{"formula": "CuPt-type Ga2AsSb", "case": "fixed Al2AsSb cell", "xc": "PET-OMat-S (machine-learned potential)", "min. optical phonon freq. at Γ (imag. as negative) [cm⁻¹]": 49.71}